Q: What does DFT (LDA) give for LiIr₂Si (No. 225)?
A: The theoretical E_g is 0.0 eV.

Task: estimate the DFT (LDA) result for Mn₃Fe₃Ge₂ (No. 47) ((1,1) superlattice).
Answer: theoretical E_g 0.0 eV

Q: What does HSE12s give for MgYCuP2 (P3m1)?
A: The theoretical E_g is 0.8 eV.

Q: What does WC give for Y₂CSe (No. 160)?
A: The theoretical E_g is 0.3 eV.

Q: What does mBEEF give for ScIr3B2 (P6/mmm)?
A: The theoretical E_g is 0.0 eV.

Task: estimate the DFT-PBEsol result for TiIrRhZn (No. 216).
Answer: theoretical E_g 0.0 eV

Task: estimate the DFT-HSE06 result for BaLa₂Co (No. 160).
Answer: theoretical E_g 0.0 eV

Q: What does SG4 give for ordered Ta₀.₅Nb₀.₅Mo₄ (No. 83) ((1,1) superlattice)?
A: The theoretical E_g is 0.0 eV.

Q: What does DFT-PBEsol give for CrP (No. 194)?
A: The theoretical E_g is 0.0 eV.

Q: What does DFT-HSE06 give for Nb₃Ti₂Mo₂ (No. 166)?
A: The theoretical E_g is 0.0 eV.

Task: estimate the DFT-PBEsol result for BaMg₂Pt (No. 63).
Answer: theoretical E_g 0.0 eV

Task: estimate the DFT-HSE06 result for Li₂PbPH (No. 63).
Answer: theoretical E_g 0.0 eV

Q: What does GW (G0W0 from HSE06) give for MgZnC (No. 166) ((2,2) superlattice)?
A: The theoretical E_g is 1.1 eV.

Task: estimate the PBEsol+DMFT result for ordered W₀.₅Mo₀.₅PBr (No. 156).
Answer: theoretical E_g 0.0 eV

Q: What does AM05 give for Al₂S₂Te (No. 109)?
A: The theoretical E_g is 2.6 eV.

Task: estimate the DFT-PBEsol result for YSn (No. 63).
Answer: theoretical E_g 0.0 eV

Q: What does DFT-HSE06 give for Hf2InC (R-3m)?
A: The theoretical E_g is 0.0 eV.
Measurements on Hf2InC (211 MAX phase, P63/mmc) find a band gap of 0 eV (a metal, no gap).

Q: What does PBEsol+DMFT give for TaTiSi₄ (No. 22) ((1,1) superlattice)?
A: The theoretical E_g is 0.0 eV.

Task: estimate the HISS result for TaPt₃ (No. 187).
Answer: theoretical E_g 0.0 eV

Task: estimate the DFT-r2SCAN result for NaCuMnTeSe (No. 156) ((2,2) superlattice).
Answer: theoretical E_g 0.5 eV

Q: What does DFT-HSE06 give for Ti2WAl2Ga (C2/m)?
A: The theoretical E_g is 0.0 eV.

Task: estimate the DFT-HSE06 result for ordered Fe₂In₀.₅Ga₀.₅ (No. 164) ((1,1) superlattice).
Answer: theoretical E_g 0.0 eV

Q: What does DFT-HSE06 give for Mg₂ZnAl₂ (No. 10) (remark: doubtful)?
A: The theoretical E_g is 0.0 eV.

Task: estimate the DFT-HSE06 result for CrMoO4 (R3m) (1 + 1 superlattice).
Answer: theoretical E_g 0.0 eV